{"formula": "tetragonal Pb2Sn2Se2TeS", "sg": "P4/mmm", "case": "1 + 1 superlattice", "xc": "LDA", "mean atomic volume [A^3/atom]": 27.1}
{"formula": "trigonal HfSTe", "sg": "P3m1", "xc": "PBE+D3(BJ)", "mean atomic volume [A^3/atom]": 25.1}